Simulation summary

Zn_{In} in Fr2AgInCl6 (space group Fm-3m, cubic) (1 in every 4 substituted) was studied in r2SCAN+rVV10, where its theoretical widest gap near the Fermi level equals 1.614 eV and its theoretical gap between filled and empty levels equals 0.000 eV.